First-principles data

Formula & Symmetry & Theory & Remark & Total energy with respect to the I4/mcm structure [meV per atom] \\
\hline
NbSrO3 & R-3c & HSE06 & doubtful: it includes the strain energy of another functional's geometry & 0.13 \\